When Zr3Si3N8 in C2, #5 is calculated with GGA-PBEsol, the density is 4.735 g/cm³, the mean distance to the nearest neighbour is 1.802 Å, the lattice constant a is 9.277 Å, the lattice constant b is 7.362 Å, the lattice constant c is 6.658 Å and the β of the conventional cell is 133.5 °.

We ran GGA-PBE on CrFeZnIn in P4mm, #99 (lattice parameters set to CrFeZnAl values) and found that its mean distance to the nearest neighbour is 2.547 Å and its mean distance from the In site to its 14 nearest neighbours is 2.809 Å.